Computed values

| compound | space group | method | result |
|---|---|---|---|
| Pd5Pb3 | P2/c | r2SCAN meta-GGA | density 12.61 g/cm³; energy above competing phases 21 meV/atom; cohesive energy 3.90 eV/atom; states at Fermi level 0.50 per eV per atom |
| W4(N2H)(N3)23 | #1 | HSE06+D3 | density 2.51 g/cm³ |
| Y9Co8Ga7 | Pm | r2SCAN meta-GGA | density 6.48 g/cm³; energy above competing phases 124 meV/atom; cohesive energy 4.32 eV/atom; states at Fermi level 0.60 per eV per atom |
| Nb2PS2 | #194 | r²SCAN+rVV10 | density 5.27 g/cm³; energy above competing phases 49 meV/atom; cohesive energy 5.82 eV/atom; states at Fermi level 0.58 per eV per atom |